crystal	symmetry	system	measured	functional	remark	result
AuAgF5(010)	No. 2	outermost layer half a layer of Au, subsurface F	-	r2SCAN	-	surface formation energy 0.18 J/m2
AgAlTe2	I-42d	F on Te's site	-	r2SCAN+rVV10 with HSE06 band edges	-	zero-phonon line for hole capture in charge state 0 1.45 eV; E_rel (h⁺ capture at q = 0) 0.69 eV; avg. phonon energy (h⁺ capture at q = 0) 23 meV; Huang–Rhys factor S (lower bound, hole capture, q = 0) 29.7; classical barrier ΔEb for non-radiative hole capture in the 0 charge state 0.21 eV; PL band maximum ħω_max for radiative capture of a VBM hole in charge state 0 0.76 eV
CaFe4Al8	I4/mmm	(100) surface, ending in Al over Al and 4 Fe	-	r2SCAN	-	workfunction 4.39 eV
zinc-blende CdTe	F-43m	Na on Cd's site next to a vacancy of Te	-	HSE06	-	metastable acceptor level (0/1−) above Ev 0.84 eV; metastable acceptor level (0/1−) below Ec 0.67 eV
β-Ga2O3	C2/m	Mg on Ga's site next to Mg on Ga's site	-	r2SCAN	-	donor level (1+/0) above Ev -0.08 eV; acceptor level (0/1−) above Ev 0.18 eV; double acceptor level (1−/2−) above Ev 0.62 eV
chalcopyrite GaSb0.5As0.5(101)	-	outermost layer half a layer of Ga, subsurface Sb	-	r2SCAN+rVV10	-	surface formation energy 1.16 J/m2
Fe2BaP2(001)	No. 139	outermost layer half a layer of Ba, subsurface P	-	r2SCAN	-	outward relaxation of surface Ba atoms relative to the slab center -0.37 angstrom
hexagonal La2O3	No. 164	V(La)–Hf(La) complex	-	HSE06	Hf_La–v_La(-4) may not be converged	complex binding energy for n-type limit, EF = Ec (energy released on pairing) 0.18 eV
Cr4CoZnO8(100)	No. 216	outermost layer half a layer of Co, subsurface Cr2O2, from the bulk band edges	-	r2SCAN+U	-	valence band maximum below the vacuum level 5.14 eV
MgZn2-type Os2Zr(10-12)	-	outermost layer Zr, subsurface 2 Os, Zr and Os	-	r2SCAN	-	workfunction 4.09 eV
2H-SiC	P63mc	Ti on Si's site	SiC (4H, P63mc): defect level below the conduction band 0.17 eV (for Ti, acceptor, electron trap, one of two levels), defect level below the conduction band 0.11 eV (for Ti, acceptor, electron trap, one of two levels)	r2SCAN with HSE06 band edges	-	acceptor level (0/1−) above Ev 3.09 eV; acceptor level (0/1−) below Ec 0.08 eV
Sr4Se3	R-3m	-	-	r2SCAN+rVV10	-	heat of formation -2.00 eV atom⁻¹
SiP2O7	P63/m	N on O's site, site 2c at 1/3 2/3 0.25	-	r2SCAN with HSE06 band edges	-	acceptor level (0/1−) above Ev 2.55 eV; acceptor level (0/1−) below Ec 5.64 eV
ordered GaAs0.75P0.25	No. 215	C(As), in the growth that favours it most	-	r2SCAN with HSE06 band edges	-	formation energy (EF = Eg/2) 1.30 eV
InCdAsS(11-20)	No. 160	outermost layer InCdAsS, subsurface InCdAsS	-	r2SCAN+rVV10	-	theoretical forbidden gap width at the crystal surface 0.53 eV
high-BaSi2O5	-	Al(Si), site 8f at 0.24 0.38 0.18	-	r2SCAN with HSE06 band edges	-	number of unpaired spins in charge state 0 1; number of unpaired spins in charge state -1 0.00